DFT results

With r²SCAN, we obtain for skutterudite Sn3Ir2Se3 [R-3] a shortest Ir–Se bond length of 2.52 Å and a shortest Sn–Ir bond length of 2.56 Å.
Calculations on orthorhombic Zr4PdAu [Cmmm] with r²SCAN yield a shortest Zr–Au bond length of 2.95 Å and a shortest Zr–Pd bond length of 2.95 Å.